DFT results

The etch step (*Si)3Si• + HCl(g) → (*Si)3SiCl + H(g) (the dangling bond taking Cl from HCl) on Si(111), with one H on each top Si atom (1.15 nm² cell) was studied in r2SCAN+rVV10, where its dipole change Δμ per cell along the outward surface normal (TS minus starting surface) equals -0.15 e Å, its q_Hirshfeld(reacting Si, TS) equals 0.07 e, its q_Hirshfeld(reacting Cl, TS) equals -0.08 e, its q_Hirshfeld(reacting H, TS) equals -0.01 e and its post-reaction outward dipole of the simulation cell minus that of the pre-reaction surface (any gas-phase product excluded) equals -0.13 e Å.